Computed values

At the PET-OMat-S (machine-learned potential) level, Cr3Si4 (I4/mmm) shows a ΔHf of -0.32 eV per atom.
According to vdW-DF3-opt1, Sc8Si4TeSe3 (R-3m) (remark: doubtful: it includes the strain energy of another functional's geometry) has a ΔHf of -1.16 eV per atom.
At the r2SCAN level, In4GaAs5 (I-4) shows a ΔHf of -0.40 eV per atom.
At the MS1 level, ordered Zn0.2Hg0.8Se0.2Te0.8 (P1) (remark: doubtful: it includes the strain energy of another functional's geometry) shows a ΔHf of -0.28 eV per atom.
At the GAM level, ordered W0.5Mo0.5Ge0.5Si1.5 (Cmcm) (remark: doubtful: it includes the strain energy of another functional's geometry) shows a ΔHf of -0.82 eV per atom.
At the r2SCAN level, Ag2 Li1 Pt9 (P-3m1) shows a ΔHf of -0.14 eV per atom.
At the LDA level, Fe2P-type Pt2Ge shows a ΔHf of -0.32 eV per atom.
At the PET-MAD-S 1.6 (machine-learned potential) level, Al1 Li1 Se2 (I-42d) shows a ΔHf of -1.27 eV per atom.